{"compound": "orthorhombic La2AlGe(001) surface", "space_group": "Amm2", "method": "RPBE", "remark": "on the first side of (001), next to Al and La", "energy of CO2's fragments side by side in RPBE [eV]": -2.30}
{"compound": "chalcopyrite CuGaTe2(110) surface", "space_group": "I-42d", "method": "RPBE", "remark": "on (110), C nearest to Ga, O to Ga and Te", "energy of CO2's fragments side by side in RPBE [eV]": 2.14}